According to ωB97M-V/SMD//B3LYP-D4, Si–N bond cleavage by aqueous NH2O⁻ in the silicon nitride cluster model Si(OH)3-NHSiH3 (associative pathway, 3 additional explicit waters, etchant concentration 1 mol/L) (remark: this method missed its lab check; in ωB97M-V/SMD it lies below a neighboring minimum, so is no barrier from that side) has a Gibbs free energy of TS3 (Si-N bond cleavage and H transfer) relative to the separated reactants at 25 °C of 26.9 kJ mol⁻¹.
At the ωB97M-V/SMD//B3LYP-D4 level, the breaking of the Ge-O bond in a cluster model of GeO2, Ge(OH)3-OGe(OH)3, on reaction with H2PO4⁻ in the aqueous phase (associative pathway, 3 additional explicit waters, etchant concentration 1 mol/L) (remark: this method missed its lab check; in ωB97M-V/SMD it lies below a neighboring minimum, so is no barrier from that side) shows a free energy at 25 °C of the third activated complex (cleavage of the Ge-O bond) with the separated reactants taken as zero of 13.3 kJ mol⁻¹.
At the PBE0-D3(BJ)/SMD//B3LYP-D4 level, water-induced Si–O bond scission in aqueous SiF3-OSi(OH)2F (a molecular model of SiO2) (3 additional explicit water molecules, pure water, associative mechanism) (remark: this method missed its lab check; in ωB97M-V/SMD it lies below a neighboring minimum, so is no barrier from that side) shows a ΔG(TS3, H transfer) vs. separated reactants at 25 °C of 18.2 kJ mol⁻¹.
According to r2SCAN-D4/SMD//B3LYP-D4, the H3PO4-promoted aqueous-phase hydrolysis of the Si-O linkage in the Si(OH)F2-OSiH3 cluster representing SiO2 (associative pathway, 3 additional explicit waters, etchant concentration 1 mol/L) (remark: this method missed its lab check; in ωB97M-V/SMD it lies below a neighboring minimum, so is no barrier from that side) has a ΔG(TS3, H transfer) vs. separated reactants at 25 °C of 24.1 kJ mol⁻¹.
According to r2SCAN-D4/SMD//B3LYP-D4, the aqueous cleavage of the Ti-N bond of Ti(NH2)3-NHTi(NH2)3 (a cluster model of a nitrogen-rich nitride of Ti) by HF with H3O⁺ (3 more waters included explicitly, 1 mol dm⁻³ etchant with its components already associated, metal first takes up the new ligand) (remark: this method missed its lab check; the vibrations don't confirm a saddle; includes the metal's uptake of water; the metal may hold too few waters; forms with a further bridge, which can be much lower, were left out) has a free energy at 25 °C of the third activated complex (cleavage of the Ti-N bond) with the separated reactants taken as zero of -443.7 kJ mol⁻¹.
According to LC-ωPBE-D3(BJ)/SMD//B3LYP-D4, Ge–O bond cleavage in GeCl(OH)2-OGeH3 (a cluster model of GeO2) by H3PO4 in aqueous solution (associative pathway, 3 additional explicit waters, etchant concentration 1 mol/L) (remark: this method missed its lab check; in ωB97M-V/SMD it lies below a neighboring minimum, so is no barrier from that side) has a free energy at 25 °C of the third activated complex (cleavage of the Ge-O bond) with the separated reactants taken as zero of 28.4 kJ mol⁻¹.
At the PBE0-D3(BJ)/SMD//B3LYP-D4 level, the Si-N cleavage reaction in the SiN_x wet etch by aqueous HF (model cluster Si(NHSiH3)F2-NHSiH3) (associative pathway, 3 additional explicit waters, etchant concentration 1 mol/L) (remark: this method missed its lab check; no saddle was found, so a constrained structure stands in for it) shows a free energy at 25 °C of the third activated complex (cleavage of the Si-N bond) with the separated reactants taken as zero of 9.0 kJ mol⁻¹.
At the r2SCAN-D4/SMD//B3LYP-D4 level, Si–O bond cleavage in SiF3-OSi(OH)3 (a cluster model of SiO2) by H2SO4 in aqueous solution (3 more waters included explicitly, 1 mol dm⁻³ etchant with its components already associated, proceeds associatively) (remark: this method missed its lab check; in ωB97M-V/SMD it lies below a neighboring minimum, so is no barrier from that side) shows a ΔG(TS3, H transfer) vs. separated reactants at 25 °C of 40.8 kJ mol⁻¹.
According to ωB97M-V/SMD//B3LYP-D4, the aqueous cleavage of the Si-N bond of Si(NH2)2-NH in the ring Si(NH2)2NH(SiH2NH) (a cluster model of silicon nitride) by water (3 additional explicit water molecules, pure water, associative mechanism) (remark: this method missed its lab check; in ωB97M-V/SMD it lies below a neighboring minimum, so is no barrier from that side) has a Gibbs free energy of TS3 (Si-N bond cleavage and H transfer) relative to the separated reactants at 25 °C of -18.5 kJ mol⁻¹.
At the PBE0-D3(BJ)/SMD//B3LYP-D4 level, the aqueous cleavage of the Ge-Ge bond of Ge(OH)2-Ge on an edge of a ten-atom cage cut from germanium and capped with H, as on a (100) face (a cluster model of germanium) by HF (3 further explicit waters, etchant at 1 mol/L, associative path) (remark: this method missed its lab check; in ωB97M-V/SMD it lies below a neighboring minimum, so is no barrier from that side) shows a ΔG(TS3, H transfer) vs. separated reactants at 25 °C of 116.0 kJ mol⁻¹ and a Gibbs free energy change at 25 °C from the separated reactants to transition state 4 (H-transfer step) of 117.5 kJ mol⁻¹.
At the PBE0-D3(BJ)/SMD//B3LYP-D4 level, the aqueous cleavage of the Ge-O bond of Ge(OH)2F-OGe(OH)3 (a cluster model of GeO2) by acid hydrolysis with H3O⁺ (3 further explicit waters, etchant at 1 mol/L, associative path) (remark: this method missed its lab check; in ωB97M-V/SMD it lies below a neighboring minimum, so is no barrier from that side; probably too high, as the hydronium must stay beside the bond) shows a ΔG(TS3, H transfer) vs. separated reactants at 25 °C of 33.5 kJ mol⁻¹.
According to ωB97M-V/C-PCM//B3LYP-D4, the aqueous cleavage of the Si-O bond of Si(OPO(OH)2)(OSiH3)2-OSiH3 (a cluster model of SiO2) by water (3 additional explicit water molecules, pure water, associative mechanism) (remark: this method missed its lab check; in ωB97M-V/SMD it lies below a neighboring minimum, so is no barrier from that side) has a ΔG(TS3, H transfer) vs. separated reactants at 25 °C of 43.0 kJ mol⁻¹.
According to PBE0-D3(BJ)/SMD//B3LYP-D4, Si(GeH3)2(SiH3)-H + OH⁻ (aqueous Si-H cleavage, SiGe cluster model) (associative pathway, 3 additional explicit waters, etchant concentration 1 mol/L) (remark: this method missed its lab check; in ωB97M-V/SMD it lies below a neighboring minimum, so is no barrier from that side) has a ΔG(TS3, H transfer) vs. separated reactants at 25 °C of 54.9 kJ mol⁻¹.
At the ωB97M-V/C-PCM//B3LYP-D4 level, Si–O bond cleavage in SiF3-OSi(OH)F2 (a cluster model of SiO2) by HF together with H3O⁺ in aqueous solution (3 more waters included explicitly, 1 mol dm⁻³ etchant with its components already associated, proceeds associatively) (remark: this method missed its lab check; in ωB97M-V/SMD it lies below a neighboring minimum, so is no barrier from that side) shows a ΔG(TS3, H transfer) vs. separated reactants at 25 °C of 49.9 kJ mol⁻¹ and a TS4 Gibbs energy ΔG referenced to the separate reactants at 25 °C (Si–O bond rupture) of 49.4 kJ mol⁻¹.
At the PBE0-D3(BJ)/SMD//B3LYP-D4 level, Si–O bond cleavage in SiF3-OSi(OH)2F (a cluster model of SiO2) by H3PO4 in aqueous solution (associative pathway, 3 additional explicit waters, etchant concentration 1 mol/L) (remark: this method missed its lab check; in ωB97M-V/SMD it lies below a neighboring minimum, so is no barrier from that side) shows a ΔG(TS3, H transfer) vs. separated reactants at 25 °C of 27.9 kJ mol⁻¹.
At the ωB97M-V/C-PCM//B3LYP-D4 level, In–As bond cleavage in InCl2(H2O)-AsH2 (a cluster model of InAs) by HF in aqueous solution (1 M etchant, 3 more waters treated explicitly, bond from the metal to the incoming group forms first) (remark: this method missed its lab check; the vibrations don't confirm a saddle; includes the metal's uptake of water; the metal may hold too few waters) shows a free energy at 25 °C of the third activated complex (cleavage of the In-As bond) with the separated reactants taken as zero of 38.0 kJ mol⁻¹.
According to PBE0-D3(BJ)/SMD//B3LYP-D4, Si–O bond cleavage in Si(OSiH3)F2-OSiH3 (a cluster model of SiO2) by HF in aqueous solution (associative pathway, 4 additional explicit waters, etchant concentration 1 mol/L) (remark: this method missed its lab check; in ωB97M-V/SMD it lies below a neighboring minimum, so is no barrier from that side) has a ΔG(TS3, H transfer) vs. separated reactants at 25 °C of 46.3 kJ mol⁻¹.
At the r2SCAN-D4/SMD//B3LYP-D4 level, Si-Si bond cleavage in SiF3-Si(SiH3)3 (a cluster model of silicon) by OH⁻ in aqueous solution (associative pathway, 3 additional explicit waters, etchant concentration 1 mol/L) (remark: this method missed its lab check; in ωB97M-V/SMD it lies below a neighboring minimum, so is no barrier from that side) shows a ΔG(TS3, H transfer) vs. separated reactants at 25 °C of -55.5 kJ mol⁻¹.
At the ωB97M-V/C-PCM//B3LYP-D4 level, Si–O bond cleavage in SiF3-OSi(OSiH3)3 (a cluster model of SiO2) by HF in aqueous solution (associative pathway, 3 additional explicit waters, etchant concentration 1 mol/L) (remark: this method missed its lab check; in ωB97M-V/SMD it lies below a neighboring minimum, so is no barrier from that side) shows a ΔG(TS3, H transfer) vs. separated reactants at 25 °C of 12.3 kJ mol⁻¹.
At the ωB97M-V/C-PCM//B3LYP-D4 level, the aqueous cleavage of the Si-O bond of Si(OH)F2-OSiH3 (a cluster model of SiO2) by HF2⁻ (3 further explicit waters, etchant at 1 mol/L, associative path) (remark: this method missed its lab check; in ωB97M-V/SMD it lies below a neighboring minimum, so is no barrier from that side) shows a ΔG(TS3, H transfer) vs. separated reactants at 25 °C of 7.2 kJ mol⁻¹.
According to ωB97M-V/C-PCM//B3LYP-D4, Zr–O bond cleavage in Zr(OH)2F-OZr(OH)3 (a cluster model of ZrO2) by HF together with H3O⁺ in aqueous solution (3 more waters included explicitly, 1 mol dm⁻³ etchant with its components already associated, metal first takes up the new ligand) (remark: this method missed its lab check; in ωB97M-V/SMD it lies below a neighboring minimum, so is no barrier from that side; includes the metal's uptake of water; the metal may hold too few waters; forms with a further bridge, which can be much lower, were left out) has a Gibbs energy ΔG of transition state 3 (involving 2 hydrogen transfers) at 25 °C referenced to the reactants at infinite separation of -163.4 kJ mol⁻¹.
According to ωB97M-V/SMD//B3LYP-D4, the aqueous cleavage of the Hf-O bond of Hf(OH)3-OHf(OH)3 (a cluster model of HfO2) by oxalic acid (1 M etchant, 3 more waters treated explicitly, bond from the metal to the incoming group forms first) (remark: this method missed its lab check; no saddle was found, so a constrained structure stands in for it; includes the metal's uptake of water; the metal may hold too few waters; forms with a further bridge, which can be much lower, were left out) has a free energy at 25 °C of the third activated complex (cleavage of the Hf-O bond) with the separated reactants taken as zero of -90.2 kJ mol⁻¹.
According to LC-ωPBE-D3(BJ)/SMD//B3LYP-D4, the aqueous wet-etch step in which two HF together break the Ta-O bond of the Ta2O5 model TaO(OH)2-OTaO(OH)2 (3 more waters included explicitly, 1 mol dm⁻³ etchant with its components already associated, metal first takes up the new ligand) (remark: this method missed its lab check; in ωB97M-V/SMD it lies below a neighboring minimum, so is no barrier from that side; includes the metal's uptake of water; the metal may hold too few waters; forms with a further bridge, which can be much lower, were left out) has a Gibbs energy ΔG of transition state 3 (involving 2 hydrogen transfers) at 25 °C referenced to the reactants at infinite separation of -100.4 kJ mol⁻¹ and a ΔG(isolated reactants → TS6) at 25 °C with the Ta-O bond breaking in TS6 of -113.3 kJ mol⁻¹.
At the ωB97M-V/SMD//B3LYP-D4 level, Ga–As bond cleavage in GaCl2(H2O)-AsH2 (a cluster model of GaAs) by HBr in aqueous solution (3 more waters included explicitly, 1 mol dm⁻³ etchant with its components already associated, metal first takes up the new ligand) (remark: this method missed its lab check; in ωB97M-V/SMD it lies below a neighboring minimum, so is no barrier from that side; includes the metal's uptake of water; the metal may hold too few waters) shows a free energy at 25 °C of the third activated complex (cleavage of the Ga-As bond) with the separated reactants taken as zero of 3.9 kJ mol⁻¹.
At the r2SCAN-D4/SMD//B3LYP-D4 level, the aqueous cleavage of the Si-N bond of Si(NH2)3-N(SiH3)2 (a cluster model of silicon nitride) by water (helped by H3PO4) (3 further explicit waters, etchant at 1 mol/L, associative path) (remark: this method missed its lab check; in ωB97M-V/SMD it lies below a neighboring minimum, so is no barrier from that side) shows a ΔG(TS3, H transfer) vs. separated reactants at 25 °C of -63.6 kJ mol⁻¹.
At the LC-ωPBE-D3(BJ)/SMD//B3LYP-D4 level, the aqueous wet-etch step in which two HF together break the Si-O bond of the SiO2 model Si(OH)3-OSiH3 (3 more waters included explicitly, 1 mol dm⁻³ etchant with its components already associated, proceeds associatively) (remark: this method missed its lab check; in ωB97M-V/SMD it lies below a neighboring minimum, so is no barrier from that side) shows a free energy at 25 °C of the third activated complex (cleavage of the Si-O bond) with the separated reactants taken as zero of 47.0 kJ mol⁻¹.
At the PBE0-D3(BJ)/SMD//B3LYP-D4 level, the Si-N bond-breaking reaction in wet etching of silicon nitride by aqueous HF plus H3O⁺ (cluster model Si(OH)F2-NHSiH3) (3 more waters included explicitly, 1 mol dm⁻³ etchant with its components already associated, proceeds associatively) (remark: this method missed its lab check; no saddle was found, so a constrained structure stands in for it) shows a free energy at 25 °C of the third activated complex (cleavage of the Si-N bond) with the separated reactants taken as zero of 0.4 kJ mol⁻¹.
At the ωB97M-V/C-PCM//B3LYP-D4 level, Si–O bond cleavage in Si(OSiH3)(OH)2-OSiH3 (a cluster model of SiO2) by HF in aqueous solution (associative pathway, 6 additional explicit waters, etchant concentration 1 mol/L) (remark: this method missed its lab check; in ωB97M-V/SMD it lies below a neighboring minimum, so is no barrier from that side) shows a free energy at 25 °C of the third activated complex (cleavage of the Si-O bond) with the separated reactants taken as zero of 39.9 kJ mol⁻¹.
According to DLPNO-CCSD(T)/CBS//B3LYP-D4 plus ωB97M-V/SMD solvation, the aqueous cleavage of the Si-Si bond of SiH2(OH)-SiH2OH (a cluster model of silicon) by F⁻ (3 further explicit waters, etchant at 1 mol/L, associative path) (remark: this method missed its lab check; in ωB97M-V/SMD it lies below a neighboring minimum, so is no barrier from that side) has a ΔG(TS3, H transfer) vs. separated reactants at 25 °C of 56.1 kJ mol⁻¹.
At the PBE0-D3(BJ)/SMD//B3LYP-D4 level, the aqueous cleavage of the Si-N bond of Si(NHSiH3)2(OH)-NHSiH3 (a cluster model of silicon nitride) by NH2OH (by its O) (associative pathway, 3 additional explicit waters, etchant concentration 1 mol/L) (remark: this method missed its lab check) shows a free energy at 25 °C of the third activated complex (cleavage of the Si-N bond) with the separated reactants taken as zero of 47.9 kJ mol⁻¹ and a ΔG of the product complex vs. separated reactants (25 °C) of 3.4 kJ mol⁻¹.
At the ωB97M-V/C-PCM//B3LYP-D4 level, the Si-N cleavage reaction in the SiN_x wet etch by aqueous H3PO4 (model cluster Si(NH2)3-NHSi(OH)3) (associative pathway, 3 additional explicit waters, etchant concentration 1 mol/L) (remark: this method missed its lab check; in ωB97M-V/SMD it lies below a neighboring minimum, so is no barrier from that side) shows a ΔG(TS3, H transfer) vs. separated reactants at 25 °C of -39.3 kJ mol⁻¹.
According to ωB97M-V/C-PCM//B3LYP-D4, the aqueous cleavage of the Si-O bond of Si(CH3)(OH)2-OSiH3 (a cluster model of a low-k organosilicate) by HF with H3O⁺ (3 further explicit waters, etchant at 1 mol/L, its parts already together, associative path) (remark: this method missed its lab check; in ωB97M-V/SMD it lies below a neighboring minimum, so is no barrier from that side) has a Gibbs free energy of TS3 (Si-O bond cleavage and H transfer) relative to the separated reactants at 25 °C of 35.0 kJ mol⁻¹.